O interstitial near the Al₂O₃/GaN(0001) interface, 2.9 Å into the amorphous Al2O3 from interface 2, the N face, (000-1), of GaN against Al2O3, bonded to 2 Al + 1 O at charge 0, bonded to 4 Al at charge -2, Fermi level at the VBM of GaN, against O2 molecules | HISS (remark: one site in one model; not checked against measurements) | E_f (q = 0): 0.89 eV
PbZrO₃ (space group #55), Ge_Zr center | r²SCAN with HSE06 band edges (remark: the carriers may be the host's own; a charge may not be stable; a further charge may be stable) | maximum stable charge state, q_max: 4 e
vacuum-separated ZrO₂ (001) slab containing 6 cation planes and constructed from the antipolar orthorhombic structure (space group Pbca), hkl with respect to a = 10.1 Å, b = 5.3 Å, c = 5.1 Å, bare surfaces, 1 Ti on Zr sites per 53 Å² supercell, dopants in cation layer 2 from the surface | LDA on r²SCAN+rVV10 geometries (remark: the same calculation in r2SCAN+rVV10 missed its lab check; includes a lasting rearrangement of the host) | energy of Ti segregation from the film's central layers (negative if exothermic): -0.158 eV per Ti
single Mn atom adsorbed on Ta(110) at a biaxial strain of −3% | r²SCAN+rVV10 | shortest distance to an Ta atom at the most stable adsorption site: 2.67 Å | elevation above the unadsorbed surface's outermost atom at the energetically lowest site: 2.05 Å | Bader charge in the most favourable adsorption site: 0.05 e | absolute Hirshfeld spin moment of the adatom at its most stable site: 4.24 μ_B
F-43m ZnSe host with chlorine incorporated at 3.12% of the selenium lattice positions (6.9×10²⁰ cm⁻³), neutral dopants arranged periodically, fixed undoped r2SCAN cell, without spin-orbit interaction | r2SCAN meta-GGA (remark: the same calculation in HSE06 missed its lab check) | computed bandgap shift of the undoped host with the same number of added electrons and a uniform compensating background: -0.016 eV
clean wz-ZnO(10-10) surface, surface Zn atom (bonded to 3 O, and to C of the adsorbate; 0.3 Å above the adsorbate-free surface's top heavy atom) beside the adsorbed product of the step InMe3 → InMe2* + Me*, surface coverage 0.75 nm⁻² | HSE06 ΔSCF on r²SCAN+rVV10 geometries (remark: its lab check passed, but had no case like this; the product may have lower forms) | Zn 2p3/2 binding energy shift relative to the substrate peak: -0.36 eV
non-crystalline GeS₂, reaction S-S + CH3OH → S-OCH3 + H-S of one molecule with one S-S bond, at one 2.06 Å bond picked for a low product, with the attacked S bonded to 1 S and 1 Ge, and the leaving S to 1 S and 1 Ge at an angle of 95° to the bond | PBE0-D3(BJ) on r²SCAN+rVV10 geometries (remark: not checked against measurements; a learned potential made the glass) | energy of the pre-reaction complex relative to the gas-phase molecule and the bare glass: -0.42 eV
three-coordinate N bonded to three Ge atoms in place of a dangling-bond Ge near the SiO₂/Ge(001) boundary, 1.0 angstroms inside the germanium from interface 2 | HISS (remark: one site in one model; shallow levels aren't counted) | charge state stable for all Fermi levels in the Ge band gap: 0.00 e
SnS₂(1L)/In₂Te₃(1L) stack (polar In₂Te₃, α-In₂Se₃ prototype), 30°-twisted 2×2-on-√3×√3 heterostructure, misfit strain in the polar layer, its octahedral side in contact, its dipole directed away from SnS₂ | HSE06-D3(BJ) on r²SCAN+rVV10 geometries (remark: not checked against measurements) | electrostatic potential offset of the upper vacuum from the lower vacuum: -1.048 V
Mo₂C (space group #60), Oᵢ center, another low-energy site, O with 4 Mo and 3 C neighbors, 1.54 Å from the nearest ideal Mo lattice position | r2SCAN meta-GGA | Bader charge on O: -1.15 e | volume of the O atom's Bader basin: 7.9 Å³
AlN(10-10) with one OH on each surface Al atom and one H on each surface N atom, Zr atom (bonded to 4 Cl, and to 2 O of the surface) of intact adsorbed ZrCl4, surface coverage 1.08 nm⁻² | r²SCAN ΔSCF on r²SCAN+rVV10 geometries (remark: its lab check passed, but had no case like this; the surface is metastable, as it has a lower form; its calibration, in a metal, may not carry over; less sure for a transition metal in a compound) | EB(Zr 3d5/2) (adsorbate-free surface E_vac = 0, calibrated to one experimental line): 187.18 eV
gas-phase dissociation ScCl2(OSiMe3)⁺ → ScCl2 + OSiMe3⁺ (rearranged) | ωB97M-V//ωB97X-D3(BJ) (remark: not checked against measurements; unsure, as CCSD(T) disagrees) | 0 K dissociation energy: 2.35 eV
HfO₂ (space group #29), (La_Hf + C_O) complex, charge -1, at a 4-fold site of O, C1 symmetry, atom: the defect's C, with 1 O, 3 Hf and 1 La as neighbours | r2SCAN meta-GGA | largest wavenumber from the one-atom partial Hessian (rest of the lattice frozen): 846 cm-1 | Einstein wavenumber along the intermediate principal axis (all other atoms fixed): 583 cm-1 | single-atom vibrational frequency in the softest direction with all other atoms frozen: 525 cm-1
CpZr(NMe2)3/Cu(100) (clean surface), molecular adsorbate, areal density 0.99 nm⁻² | rev-vdW-DF2 | length of the shortest adsorbate-to-surface N-Cu bond: 2.19 Å
hydroxylated α-Al2O3(0001), with 15.3 bridging OH per nm², C atom (bonded to 3 H and C; one of 3 alike) of intact adsorbed Ta(NtBu)(NMe2)3, coverage 0.73 per nm² | r²SCAN ΔSCF on r²SCAN+rVV10 geometries (remark: not checked against measurements) | core-level C 1s binding-energy shift (relative to C bonded to 3 H and C in gaseous Ta(NtBu)(NMe2)3): -0.94 eV | initial-state part of the C 1s shift (relative to C bonded to 3 H and C in gaseous Ta(NtBu)(NMe2)3): -0.26 eV | final-state (screening) part of the C 1s shift (relative to C bonded to 3 H and C in gaseous Ta(NtBu)(NMe2)3): -0.68 eV
MoH2Cp2* → MoH2(Cp)* + (Cp)* on Mo(110) precovered with 4.6 H per nm², 1.75 nm² surface supercell | rev-vdW-DF2 (remark: this method missed its lab check on clean surfaces' barriers; an adsorbate's ring lies on the surface, and has nearly left its metal) | transition-state energy relative to the adsorbed reactant: 0.26 eV
cleavage of SiH₂I₂* into SiHI₂* and H* on CoSi(100) with Co/Si termination and 1.9 preadsorbed Cp per nm², 1.56 nm² surface supercell | RPBE//rev-vdW-DF2 (remark: it may split as it lands) | transition-state energy relative to the adsorbed reactant: 0.40 eV
Co (space group P63/mmc), free-standing 1.1 nm thick (11-20) film, 9 atomic layers | RPBE on rescaled PBEsol geometries (remark: not checked against measurements) | excess energy with respect to bulk at 0 K: 0.267 eV atom⁻¹ | (E − E_bulk)/A at 0 K (A the nominal surface area): 2.18 J m-2
insertion reaction WOCl₄ + GeH₂ → WO(GeH₂Cl)Cl₃ in the gas phase | ωB97X-D3(BJ) | internuclear distance R(W-Cl) of the ruptured bond in the reaction product: 3.25 Å | Mayer bond order of the broken W-Cl bond in the product: 0.14 | newly formed W–Ge bond distance in the product: 2.58 Å | BO_Mayer(W–Ge) of the new bond in the product: 0.83 | newly formed Ge–Cl bond distance in the product: 2.18 Å | BO_Mayer(Ge–Cl) of the new bond in the product: 0.95
amorphous In-Ga-O with In:Ga = 1:1, O atom (bonded to 2 In and 2 Ga; 3.72 Å from the defect) at an O vacancy with one H 2.4 Å away (charge -1; as H on metal; the missing O was bonded to 1 In and 2 Ga; the metals nearest to the vacant site are Ga at 1.3 Å, In at 1.9 Å, Ga at 2.2 Å, Ga at 3.6 Å and In at 3.6 Å) | r2SCAN meta-GGA (remark: not checked against measurements; a learned potential made the glass; metals trap two of the electrons, and in HSE06 such forms are almost never as stable as charge +1; without the cell's charged background, about 0.2 eV higher per unit of positive charge; with the core hole its sign may differ) | initial-state O 1s binding energy relative to the average for oxygen in the defect-free film: -0.39 eV | initial-state chemical shift of the O 1s XPS binding energy from the same atom's defect-free value: 0.01 eV
diamond (C), Zr_C center, charge -1, spin 1/2, about D2d symmetry, nucleus: Zr with 12 C at 1.93 to 2.60 Å, part of the defect and with the most spin | r²SCAN on HSE06 geometries (remark: not checked against measurements) | ⁹¹Zr nuclear quadrupole coupling constant (NQCC): -16.9 MHz
amorphous In-Ga-O with In:Ga = 1:2, O atom (neighbours Ga at 1.86 Å (which has 4 O), Ga at 1.88 Å (3 O), Ga at 2.00 Å (5 O); 3.51 Å from the defect) at an O vacancy holding one H (charge 0; as H on metal; the missing O was bonded to 2 In and 2 Ga; nearest metals Ga at 1.8 Å, In at 2.0 Å, In at 2.3 Å, Ga at 2.5 Å and Ga at 3.7 Å) | LAK on r²SCAN geometries (remark: not checked against measurements; a learned potential made the glass; it may ionize in a larger cell; this form is never the stable one in HSE06) | Fermi contact coupling A_iso of ¹⁷O: -48.0 MHz | smallest-magnitude principal value of the ¹⁷O hyperfine tensor: -37.3 MHz | principal value of A(¹⁷O) with the second-largest magnitude: -37.6 MHz | principal ¹⁷O hyperfine coupling constant of largest magnitude: -69.0 MHz
the reaction dmap* → CH3N(CH3)CH2C(CH3)O* + H* on Al-terminated NiAl(100), dmap: 1-dimethylamino-2-propoxide | rev-vdW-DF2 (remark: the barrier may be too low, as DFT didn't follow the whole path) | length of the breaking C-H bond in the transition state: 2.03 Å | ν_imag of the transition state (magnitude, slab frozen): 247 cm-1 | net Bader charge on the adsorbate in the activated complex: -1.37 e | ZPE(TS) − ZPE(reactant state): -0.21 eV
MgO, (B_Mg + B_Mg) complex, charge -1, C2v symmetry, local vibrational mode: the 3rd highest of 5, shared by the defect's B and B | PBEsol at r²SCAN's lattice (remark: its lab check passed, but had no case like this) | harmonic wavenumber: 926 cm-1